Calculations on N$_{2}$O on CH$_{2}$CHCH$_{2}$/Ir(111) at a precoverage of 2.9 CH$_{2}$CHCH$_{2}$/nm² (1.03 nm² cell) with rev-vdW-DF2 yield an adsorbate net charge from Bader charge analysis of -0.79 e, a ΔΦ$_{ads}$ of 0.51 eV and an upper end of the adsorbate's harmonic vibrational spectrum of 1515 cm⁻¹. Calculations on atomic B adsorbed on Si-terminated MnP-type RhSi(011) (axes b < a < c) with rev-vdW-DF2 yield an adsorbate net charge from Bader charge analysis of -1.02 e, a ΔΦ (after minus before adsorption) at one adsorbate per 1.58 nm² of 0.12 eV and an upper end of the adsorbate's harmonic vibrational spectrum of 720 cm⁻¹. Calculations on H$_{2}$O$_{2}$/monolayer MoS$_{2}$, freestanding (coverage 0.72 per nm², intact) with r2SCAN+rVV10 yield a Q$_{Bader}$(adsorbate), net of -0.02 e and a VL shift upon adsorption of 0.45 eV. With rev-vdW-DF2, we obtain for chd adsorbed on Ru(0001) precovered with 9.8 O per nm² (1.02 nm² cell, chd: 1,3-cyclohexadiene) (remark: the layer rearranges into a higher form than its reference, and a lower one may exist) an adsorbate net charge from Bader charge analysis of 0.00 e, a ΔΦ$_{ads}$ of -1.00 eV and an upper end of the adsorbate's harmonic vibrational spectrum of 3053 cm⁻¹. Calculations on atomic N adsorbed on fluorinated wurtzite ZnO(10-10), with 11.9 F per nm² (coverage 0.75 per nm²) with r2SCAN+rVV10 (remark: the surface is metastable, as it has a lower form; a bond of the surface opens) yield a Q$_{Bader}$(adsorbate), net of -0.60 e, a VL shift upon adsorption of -0.09 eV and an unsigned net spin moment of the adsorbate by Hirshfeld population analysis of 0.40 μ_B. Calculations on CH$_{4}$ on 2×1-reconstructed Si$_{0.5}$Ge$_{0.5}$(100) with both atoms of each dimer capped by one Cl (coverage 0.82 per nm², intact) with r2SCAN+rVV10 (remark: one random arrangement of the alloy) yield a Q$_{Bader}$(adsorbate), net of 0.00 e and a VL shift upon adsorption of -0.01 eV. Calculations on a Ni(CO)$_{2}$ surface species on NiSi(010) with Ni and Si in the outermost layer (axis lengths b < a < c) with rev-vdW-DF2 yield an adsorbate net charge from Bader charge analysis of -0.32 e, a ΔΦ (after minus before adsorption) at one adsorbate per 1.16 nm² of 0.18 eV and an upper end of the adsorbate's harmonic vibrational spectrum of 2031 cm⁻¹. Calculations on Mo(cyclo[CCHCHCHCH]) adsorbed on Mo(111) with rev-vdW-DF2 yield an adsorbate net charge from Bader charge analysis of -0.92 e, a ΔΦ (after minus before adsorption) at one adsorbate per 1.2 nm² of -0.22 eV and an upper end of the adsorbate's harmonic vibrational spectrum of 3097 cm⁻¹. Calculations on adsorbed cyclo[CCCHCHCH] on the Si-terminated NbSi$_{2}$(10$\bar{1}$2) surface with rev-vdW-DF2 (remark: the surface itself rearranges) yield an adsorbate net charge from Bader charge analysis of -1.80 e, a ΔΦ (after minus before adsorption) at one adsorbate per 1.53 nm² of -0.42 eV and an upper end of the adsorbate's harmonic vibrational spectrum of 3128 cm⁻¹. Calculations on SiH2Cl2 adsorbed on bare W(110) (coverage 0.88 per nm², intact) with r2SCAN+rVV10 (remark: at best metastable, as a reacted form is lower in r2SCAN+rVV10) yield a Q$_{Bader}$(adsorbate), net of -0.87 e and a change in work function on adsorption (ΔΦ) of 0.06 eV. With r2SCAN+rVV10, we obtain for hydroxylated monoclinic ZrO₂(1̄11) with 2.3 terminal OH, 2.3 bridging OH and 2.3 H₂O per nm², with AlCl₃ adsorbed (undissociated, 0.75 molecules/nm²) (remark: distant slab atoms move, so it may depend on the cell's size; a bond of the surface opens) a Q$_{Bader}$(adsorbate), net of 0.09 e and a VL shift upon adsorption of 0.81 eV. Calculations on H$_{2}$O adsorbed on α-cristobalite SiO$_{2}$(101) with 4.9 NH$_{2}$ per nm² (coverage 0.61 per nm², intact) with r2SCAN+rVV10 (remark: the surface is metastable, as it has a lower form) yield a Q$_{Bader}$(adsorbate), net of -0.03 e and a VL shift upon adsorption of 0.40 eV. With rev-vdW-DF2, we obtain for CHOH adsorbed on Si-terminated C54-TiSi2(111) an adsorbate net charge from Bader charge analysis of -1.04 e, a ΔΦ (after minus before adsorption) at one adsorbate per 1.36 nm² of -0.18 eV and an upper end of the adsorbate's harmonic vibrational spectrum of 3508 cm⁻¹. With rev-vdW-DF2, we obtain for P* on Rh(211) an adsorbate net charge from Bader charge analysis of 0.02 e, a ΔΦ (after minus before adsorption) at one adsorbate per 1.07 nm² of 0.04 eV and an upper end of the adsorbate's harmonic vibrational spectrum of 290 cm⁻¹. With r2SCAN+rVV10, we obtain for B$_{2}$H$_{6}$ on the rutile SnO$_{2}$(110) facet, hydroxylated with 4.7 terminal and 4.7 bridging OH per nm² (coverage 0.78 per nm², intact) a Q$_{Bader}$(adsorbate), net of 0.00 e and a VL shift upon adsorption of 0.01 eV. Calculations on Zn(iPr-amd) adsorbed on Cu(111) (iPr-amd: N,N'-diisopropylacetamidinate) with rev-vdW-DF2 yield an adsorbate net charge from Bader charge analysis of 0.16 e, a ΔΦ (after minus before adsorption) at one adsorbate per 1.41 nm² of -0.85 eV and an upper end of the adsorbate's harmonic vibrational spectrum of 3054 cm⁻¹.